According to r²SCAN, the deformation-type (intrinsic) stacking fault on (111) in a random fcc Ag0.917In0.083 alloy (before any segregation) (remark: this method missed its lab check) has a fault energy of 5.7 mJ/m².
At the LDA on r²SCAN geometries level, the (110) APB in ruthenium aluminide (RuAl) (#221) (displacement vector 1/2[1-11], after lateral sliding from the ideal structure, 2% in-plane biaxial tensile strain) (remark: the same calculation in r2SCAN missed its lab check) shows a fault energy of 654 mJ/m².
At the LDA on r²SCAN geometries level, the stacking fault on (001) in TiGe2 (Fddd) (with a shift of 1/4[110], axes b < a < c) (remark: the same calculation in r2SCAN missed its lab check) shows a fault energy of 205 mJ/m².
According to HSE06 on r²SCAN geometries, the (111) intrinsic stacking fault in indium phosphide (InP) (#216) (3% tensile strain normal to the plane, including the work done against the constant normal stress) (remark: not checked against measurements) has a fault energy of 13.2 mJ/m².
According to PBEsol on r²SCAN geometries, the deformation-type (intrinsic) stacking fault on (111) in a random fcc Ag0.75Mg0.25 alloy (before any segregation) (remark: the same calculation in r2SCAN missed its lab check) has a fault energy of -0.5 mJ/m².
At the r²SCAN level, the coherent twin interface on the (111) plane in zinc telluride (ZnTe) (#216) (rotational twin) (remark: not checked against measurements) shows a fault energy of 11.0 mJ/m² and a fault energy before relaxation of 11.3 mJ/m².
At the HSE06 on r²SCAN geometries level, the stacking fault (4,1) on (0001) in SiC (P63mc) (4H polytype, Zhdanov numbers counted towards the Si face) (remark: not checked against measurements) shows a fault energy of 17.6 mJ/m².
According to HSE06 on r²SCAN geometries, the (110) APB in gallium phosphide (GaP) (#216) (offset in-plane from the ideal structure, fixed normal stress giving 3% elongation along the normal, incl. work against it) (remark: not checked against measurements) has a fault energy of 581 mJ/m².